Computed values

- LaYH<sub>6</sub>O<sub>6</sub> [P-6]: PBEsol m<sub>h</sub>* (harmonic average over directions) 0.985 m0
- GeSiN<sub>2</sub>O [Cc], under uniaxial strain of +1% in the [010] direction: PBEsol (remark: doubtful) m<sub>h</sub>* (harmonic average over directions) 4.794 m0
- Sb<sub>2</sub>SSeI<sub>2</sub>, sheet, biaxial in-plane strain ε = -1.5%: PBEsol+D3(BJ) (remark: doubtful) m<sub>h</sub>* (harmonic average over directions) 2.351 m0
- MgZn<sub>3</sub>O<sub>4</sub> [P3m1], (10-10)-plane biaxial strain: -0.75%: vdW-DF-C09 m<sub>h</sub>* (harmonic average over directions) 0.819 m0
- ZnIn2Se4 [Aem2]: SCAN (remark: doubtful) m<sub>h</sub>* (harmonic average over directions) 0.300 m0
- NaLiB<sub>2</sub>Cl<sub>8</sub> [Amm2]: PBEsol (remark: doubtful) m<sub>h</sub>* (harmonic average over directions) 2.598 m0
- AlBN2 [Pmm2], at 1.5 GPa: r2SCAN+D3(BJ) (remark: doubtful) m<sub>h</sub>* (harmonic average over directions) 1.106 m0
- InGaAl₂O₆ [No. 146]: PBEsol m<sub>h</sub>* (harmonic average over directions) 1.818 m0
- WSSe [Cm]: PBE+D3(BJ) m<sub>h</sub>* (harmonic average over directions) 0.751 m0
- BaZrO<sub>2</sub>Cl<sub>2</sub> [P4mm], under an applied pressure of 8 GPa: PBE (remark: doubtful) m<sub>h</sub>* (harmonic average over directions) 1.504 m0
- Y<sub>2</sub>ScInN<sub>4</sub> [R3m]: PBE m<sub>h</sub>* (harmonic average over directions) 0.439 m0
- BaCaTi2O6 [Fm-3m], +0.75% biaxial strain in the (111) plane: optB88-vdW (remark: doubtful: the result may have an error that comes from the set-up or the analysis) m<sub>h</sub>* (harmonic average over directions) 1.178 m0